HfZrGe₂ in Amm2
functional: r²SCAN
net magnetization: 0.00 μB/atom

Yb in Fm-3m
functional: r²SCAN+rVV10
net magnetization: 0.00 μB/atom